* tetragonal Ga1 In3 Te4 in I422: DFT-LDA (remark: doubtful: the cell and its end members may not have kept one structure) formation energy referenced to the I4/mcm phases of InTe and GaTe 28.02 meV/atom